DFT results

(111) CsCl-type ZrZn surface by r2SCAN meta-GGA => surface energy 1.94 J/m2
ZnMnFe₄O₈ (space group F4̄3m) by r2SCAN+U => volume 10.9 Å³/atom
V₃MoO₆ (space group Pna2₁) by r2SCAN+U => net magnetic moment 0.60 μB/atom
Dy₃Co₃Cu (space group Cmcm) by r2SCAN+DMFT at 600 K with a fixed double counting, paramagnetic (remark: 4f levels left out; 4f moments left out) => paramagnet's gap by DMFT 0.0 eV, mass enhancement by DMFT 1.50, electronic heat capacity coefficient γ by DMFT, per formula unit 34.8 mJ/(mol K²), largest instantaneous local moment along one axis by DMFT 1.43 μB, paramagnet's largest lasting local moment along one axis by DMFT 0.38 μB